Within rev-vdW-DF2 with HSE06 band edges, the W_Be defect in wurtzite BeO (with the pure elements as reservoirs) (remark: not checked against measurements) is found to have a defect formation energy E^f for a mid-gap Fermi level of 10.72 eV and an equilibrium charge state for a mid-gap Fermi level of 1 e.